First-principles data

* trigonal TiHfSe2Te2 [P3m1]: r2SCAN+D3(BJ) (remark: doubtful) DOS within ~0.2 eV of E_F 0.208 states/eV per atom
* rhombohedral NiLaO3: AM05 DOS within ~0.2 eV of E_F 0.455 states/eV per atom
* orthorhombic Ga3Ni5 [Cmmm], +3% uniaxial strain along [100]: revPBE DOS within ~0.2 eV of E_F 0.454 states/eV per atom
* tetragonal Ru2TaTi [P4/mmm], -0.5% biaxial strain in the (001) plane: DFT-PBE (remark: doubtful: the average over energy may be far from the value at the Fermi level itself, and can even change the other way) DOS within ~0.2 eV of E_F 0.787 states/eV per atom
* rhombohedral SnSiGe2 [R3m]: r2SCAN+rVV10 DOS within ~0.2 eV of E_F 0.032 states/eV per atom
* rhombohedral Au4Ru [R-3m], +1.5% biaxial strain in the (0001) plane, other dimensions held: DFT-PBE DOS within ~0.2 eV of E_F 0.643 states/eV per atom, DOS spin polarization near E_F -6.96 %, maximum site-projected spin moment 1.082 Bohr magnetons, average of the two in-plane principal stresses (tension taken as positive) 4.837 GPa
* Ag2In2Sn [Cm], -1% biaxial strain in the (100) plane: DFT-PBE (remark: doubtful: the k-mesh, or the interpolation on it, may be too coarse) DOS within ~0.2 eV of E_F 0.391 states/eV per atom
* simple cubic Bi: DFT-PBEsol DOS within ~0.2 eV of E_F 0.535 states/eV per atom, average Fermi velocity 17.17 10⁵ m/s